Computed values

PBE0-D3(BJ)/SMD//B3LYP-D4 run on acid hydrolysis of the Ti–O bond in the TiO2 cluster model Ti(OH)3-OTi(OH)3 by aqueous H3O⁺, 3 further explicit waters, etchant at 1 mol/L, hydrolysis (remark: this method missed its lab check; includes the metal's uptake of water; the metal may hold too few waters; forms with a further bridge, which can be much lower, were left out) finished: Gibbs free energy of the reactant complex relative to the separated reactants at 25 °C = 2.3 kJ mol⁻¹, Gibbs free energy of activation for Ti–O bond cleavage at 25 °C relative to the separated reactants = 45.2 kJ mol⁻¹, Gibbs free energy of the product complex relative to the separated reactants at 25 °C = 32.0 kJ mol⁻¹
r2SCAN on PBEsol geometries run on tantalum disilicide (TaSi2) [No. 180], random vacancies on the Ta sublattice, 5.8 per 100 lattice sites, or 17% of the Ta sites finished: DOS at E_F = 0.27 states/(eV atom)
HSE run on N DB (backed by 2 Ga + 1 Al) near the Al2O3/Al0.25Ga0.75N(0001) interface, 1.3 Å into the Al0.25Ga0.75N from interface 2, the N face, (000-1), of Al0.25Ga0.75N against Al2O3, Fermi level at the VBM of Al0.25Ga0.75N, against H2 molecules (remark: one site in one model; not checked against measurements) finished: formation energy starting from the H-saturated site, charge state q = 0 = 2.54 eV, formation energy starting from the H-saturated site, charge state q = -1 = 4.11 eV
r2SCAN+rVV10 run on bare TiN(100), reaction ethanedithiol → C2H5S2* + H* (by S-H scission, on the surface's metal atoms; ethanedithiol = 1,2-ethanedithiol), 1.16 nm² cell (remark: a structure isn't fully relaxed) finished: d_TS(S–H) of the bond cleaved in the reaction = 1.74 Å, lower bound on the imaginary frequency of the transition state = 1033 1/cm
LAK on r2SCAN geometries run on amorphous InZnO_x (In/Zn = 1/3), Zn atom (bonded to 4 O; 3.45 Å from the defect) at an O vacancy (charge 0; the missing O was bonded to 1 In and 3 Zn; nearest metals Zn at 1.8 Å, Zn at 1.8 Å, Zn at 1.8 Å, In at 2.2 Å and Zn at 3.1 Å) (remark: such values missed their lab check; a learned potential made the glass; includes a lasting rearrangement of the glass) finished: ⁶⁷Zn quadrupole coupling constant (C_Q) = -14.1 MHz
scalar-relativistic MP2 run on argon–zirconium neutral-atom pair in isolation, lowest electronic state found, head-on collision, by centre-of-mass energy (remark: not checked against measurements) finished: closest-approach distance at 1000 eV = 0.550 Å, closest-approach distance at 3000 eV = 0.3764 Å
r2SCAN+rVV10 run on W(110) (clean surface), surface W atom (bonded to 10 W, and to 2 C of the adsorbate; 0.1 Å above the adsorbate-free surface's top heavy atom) beside intact adsorbed Ru(EtCp)2, coverage 0.88 per nm² (remark: partly dissociated, with a bond stretched by over 18%) finished: shortest W–W bond length = 2.71 Å, upper end of the W–W bond-length range = 3.20 Å, minimum substrate–adsorbate bond length d(W–C) = 2.26 Å, longest W–C(ads) bond length = 2.52 Å
LAK with a full core hole on r2SCAN geometries run on amorphous InGaZnO4 (a-InGaZnO4), O atom (neighbours Ga at 1.87 Å (which has 4 O), Zn at 1.94 Å (5 O), Zn at 2.07 Å (4 O)), defect-free, quenched sample 5, 1 eV broadening, energy scale calibrated to ZnO's measured peak (remark: not checked against measurements; a learned potential made the glass) finished: σ_peak (O K-edge absorption, 1st of 3 peaks) = 1.25 Mb, O K-edge absorption cross section at the 2nd of 3 peaks = 0.50 Mb, O K-edge XANES peak cross-section (peak 3 of 3) = 0.58 Mb
HSE run on V_O–N complex near the a-Al2O3/a-InGaZnO4 interface, 2.0 Å into the amorphous Al2O3 from interface 2 (remark: one site in one model; one charge is only metastable; the glass itself may hold the carrier; this method missed its lab check) finished: thermodynamic transition level ε(0/-1) relative to the valence band maximum of amorphous InGaZnO4 = 2.67 eV
B3LYP-D4/C-PCM run on second intermediate that forms as water, with the help of H3PO4, splits the Si–N bond of the silicon nitride model cluster Si(OH)2F-NHSiH3 in aqueous solution, 3 further explicit waters, etchant at 1 mol/L, associative path; at this point: adduct finished: length of the Si–N bond to the leaving group = 1.851 Å
r2SCAN+rVV10 run on uncharged 180° domain wall in an SnS-type monolayer of SnS, at +2% strain along the armchair axis with the other axis held, started on a row with an upper metal, two walls per 6 cells (remark: not checked against measurements; the wall may be at a saddle, and functionals differ widely) finished: domain-wall energy per unit length (negative when stripes are favoured) = 71.40 meV/Å, maximum polar displacement between domain walls normalized to the single-domain value = 1
r2SCAN ΔSCF on r2SCAN+rVV10 geometries run on pristine RuAl(110), surface Al atom (bonded to 6 Ru and 4 Al, and to 2 C and Ru of the adsorbate; 0.1 Å below the adsorbate-free surface's top heavy atom) beside reacted tricarbonyl(2,3-dimethylbutadiene)ruthenium (split into C8H10O2Ru (on Al and Ru) and CO (on Ru)), coverage 1.00 per nm² (remark: its lab check passed, but had no case like this; its calibration, in a metal, may not carry over; other products may be lower) finished: Al 2p3/2 XPS peak position on a Fermi-referenced binding-energy scale calibrated with one measured line = 72.26 eV
RPBE//r2SCAN+rVV10 run on Cu(100) at a terrace loading of 3.9 I/nm², etch step *CuI + *I → CuI2(g) (the Cu is an adatom, and takes I from the terrace), 1.01 nm² cell (remark: not checked against measurements; the open-shell product is less sure) finished: overall reaction energy to the desorbed products = 1.55 eV, desorption energy of the gaseous reaction product = 1.59 eV, desorption energy of the gas-phase product from its most stable adsorbed configuration found = 1.94 eV
CCSD(T)//ωB97X-D3(BJ) run on the gas-phase dissociation CrO2F → CrOF + O (remark: not checked against measurements; some of this molecule's thresholds have a large triples correction; spin-contaminated) finished: dissociation energy at 0 K = 4.78 eV
PBE0-D3(BJ)//ωB97X-D3(BJ) run on the gas-phase abstraction Ru(PhEt)(chd) + H → Ru(cyclo[C(CH2CH2)CHCHCHCHCH])(chd) + H2, PhEt: ethylbenzene, chd: 1,3-cyclohexadiene (remark: the same calculation in ωB97M-V missed its lab check on transition metals' reaction enthalpies) finished: molar reaction enthalpy Δ_rH at T = 298 K = -7.1 kJ mol⁻¹
B3LYP-D4/C-PCM with 12 explicit outer waters run on [Ru(C5H10NO2S)(H2O)3]²⁺(aq), octahedral, doublet, ligand bound by 1 amine N, 1 carboxyl O and 1 thioether S; ligand, in any protonation state: L-methioninate finished: mean coordination bond length ⟨Ru–O(carboxyl)⟩ = 2.018 Å, average Ru–N(amine) bond length = 2.079 Å, mean bond length from Ru to the ligand's thioether S = 2.352 Å, mean Ru–O(aqua) distance = 2.086 Å, number of solute–outer water hydrogen bonds with the solute as donor = 8, number of H-bonds accepted from outer-shell waters = 2
transition-state theory on optB88-vdW//r2SCAN+rVV10 run on a-Al2O3 slab with 7.2 surface OH per nm², reaction [C6H5S]* + MoO2Cl2 → Cl* + [C6H5S]MoO2Cl at a full inhibitor layer of benzenethiol (bound by PhSH + OH* → C6H5S* + H2O; 2.7 per nm²), 1.11 nm² cell, gas at 10 Pa (remark: not checked against measurements; from a constrained structure, not a true saddle; one patch of a glass that a learned potential made; the slab has a lower form; with estimated vibrations) finished: Arrhenius activation energy E_a with the adsorbed state as initial state, T = 400 °C = 0.28 eV, common logarithm of the forward reaction rate coefficient (per second, from the adsorbed state) at 400 °C = 11.1, base-10 logarithm of the reverse rate coefficient in s⁻¹ at 400 °C = 9.3, log10 of the reaction probability per surface collision at 400 °C = 0.0
r²SCAN run on silicon (Si), substitutional iridium (Ir_{Si}), in its lowest form at each charge finished: lowest eigenvalue of the elastic dipole tensor in charge state 0 (positive for lattice expansion) = -4.1 eV, intermediate principal elastic dipole component, charge 0 (sign convention: positive = expansive) = -4.1 eV, elastic dipole tensor, max. principal value (q = 0, > 0 for expansion) = 3.1 eV
r2SCAN+rVV10 run on α-cristobalite SiO2 (101) with silanol number α_OH = 4.9 nm⁻² (single silanols), surface O atom (bonded to Si, and to Ta of the adsorbate; 0.3 Å below the adsorbate-free surface's top heavy atom) beside the adsorbed product of the step Ta-O-H* + HfCl4 → Ta-O-HfCl3* + HCl (earlier: TaCl5 binds at O-H and loses Cl as HCl, then H2O replaces the grafted group's Cl with OH, releasing HCl (four times)), coverage 0.61 per nm² (remark: the product may have lower forms) finished: bonded O–Si distance = 1.62 Å, O–Ta bond length to the adsorbate = 1.91 Å
PBE0-D3(BJ)//ωB97X-D3(BJ) run on gas-phase dissociative ionization e⁻ + PhPO3H2 → C6H6O2P⁺ (SMILES O=[P](O)c1ccccc1) + OH + 2 e⁻, parent molecule: phenylphosphonic acid (remark: not checked against measurements) finished: 0 K thermochemical threshold energy = 11.81 eV
PBEsol on rescaled r2SCAN geometries run on ZrN [Fm-3m], Cl trapped at a vacancy of Zr, Cl next to 6 N and 4 Zr, including the vacancy's formation, Cl taken from Cl2 gas, removed Zr referred to the pure element (remark: not checked against measurements) finished: solution energy without ZPE correction = 6.33 eV, heat of solution with the ZPE correction calculated in r2SCAN = 6.36 eV
rev-vdW-DF2 on r2SCAN+rVV10 geometries run on one Pd atom on free-standing pristine monolayer h-BN (remark: the same calculation in r2SCAN+rVV10 missed its lab check) finished: E_ads at the most favorable site, referenced to the isolated atom, positive for binding = 1.11 eV, transition-state energy for penetration relative to the free atom = 5.60 eV
r2SCAN+rVV10 run on one Ru atom on substrate-free monolayer 1H-WSe2 with one vacant W site, where it lands from below finished: Bader charge on the Ru atom = 0.31 e, Hirshfeld magnetic moment of Ru = 0.08 μ_B, total magnetic moment = 2 μ_B, shortest Ru-Se distance = 2.28 Å
r2SCAN+rVV10 run on amorphous Si3N4 with NH2 and NH surface densities of 4.3 and 4.3 nm⁻², etch step (*N)3Si(NH2) + HF(g) + NH3(g) → (*N)2SiF(NH2) + *NH + NH3(g) (HF breaking the Si-N back bond, with NH3 as the proton's relay), at the Si that starts bonded to N at 1.72, N at 1.75, N at 1.77 and N at 1.77 Å, whose 1.77 Å bond breaks, 1.16 nm² cell (remark: its edge-sharing tetrahedra may be unusually reactive; one patch of a glass that a learned potential made; one site of one small amorphous model; the surface is metastable, as it has a lower form) finished: d(Si–F) of the new bond in the product = 1.60 Å, d(N–H) of the new bond in the product = 1.02 Å